## SeF (P1)
r²SCAN+rVV10 results
⟨V_Bader⟩(Se): 25.0 Å3
⟨V_Bader⟩(F): 15.3 Å3

## C7H11MnN2O4P (P2_1)
r²SCAN+rVV10 results
⟨V_Bader⟩(N): 12.4 Å3
⟨V_Bader⟩(H): 5.1 Å3
⟨V_Bader⟩(Mn): 10.7 Å3
⟨V_Bader⟩(C): 10.0 Å3
⟨V_Bader⟩(P): 3.3 Å3
⟨V_Bader⟩(O): 16.9 Å3

## AuSb2H4F16 (P-1)
r²SCAN+rVV10 results
⟨V_Bader⟩(Au): 18.6 Å3
⟨V_Bader⟩(Sb): 8.2 Å3
⟨V_Bader⟩(H): 0.8 Å3
⟨V_Bader⟩(F): 14.7 Å3

## LaPd4Al (Cmmm)
DFT-r2SCAN results
⟨V_Bader⟩(La): 20.9 Å3
⟨V_Bader⟩(Pd): 20.1 Å3
⟨V_Bader⟩(Al): 7.9 Å3

## Na2ZrSb2Se6 (C2/m)
r²SCAN+rVV10 results
⟨V_Bader⟩(Na): 9.6 Å3
⟨V_Bader⟩(Zr): 13.8 Å3
⟨V_Bader⟩(Sb): 21.4 Å3
⟨V_Bader⟩(Se): 35.5 Å3

## Eu3HgO (Pm-3m)
r²SCAN+rVV10 results
⟨V_Bader⟩(Eu): 22.1 Å3
⟨V_Bader⟩(Hg): 42.9 Å3
⟨V_Bader⟩(O): 13.3 Å3

## brucite (Mg(OH)2)
r²SCAN+rVV10 results
⟨V_Bader⟩(Mg): 4.6 Å3
⟨V_Bader⟩(O): 15.3 Å3
⟨V_Bader⟩(H): 2.0 Å3

## Ag6InO8Cl (Fm-3m)
DFT-r2SCAN results
⟨V_Bader⟩(Ag): 16.7 Å3
⟨V_Bader⟩(In): 12.0 Å3
⟨V_Bader⟩(Cl): 31.7 Å3
⟨V_Bader⟩(O): 11.6 Å3

## NaInGa2Cl8 (P-3)
r²SCAN+rVV10 results
⟨V_Bader⟩(Na): 9.0 Å3
⟨V_Bader⟩(In): 32.7 Å3
⟨V_Bader⟩(Ga): 10.8 Å3
⟨V_Bader⟩(Cl): 31.7 Å3

## YPt2GeSi (P4/nmm)
DFT-r2SCAN results
⟨V_Bader⟩(Y): 15.1 Å3
⟨V_Bader⟩(Pt): 23.5 Å3
⟨V_Bader⟩(Ge): 15.4 Å3
⟨V_Bader⟩(Si): 11.4 Å3

## FeIrO4 (P2/c)
r²SCAN+U results
⟨V_Bader⟩(Fe): 7.6 Å3
⟨V_Bader⟩(Ir): 11.3 Å3
⟨V_Bader⟩(O): 11.0 Å3

## SrLaIr (P21/m)
DFT-r2SCAN results
⟨V_Bader⟩(Sr): 25.8 Å3
⟨V_Bader⟩(La): 26.9 Å3
⟨V_Bader⟩(Ir): 43.7 Å3